Within r²SCAN, the (1 0 0) surface plane of RhPd3Se4 in P2/m is found to have a surface energy per unit area of 0.47 J m-2.
Within r2SCAN+rVV10, the (100) surface of SiF4 in I-43m is found to have a surface energy per unit area of 0.13 J m-2.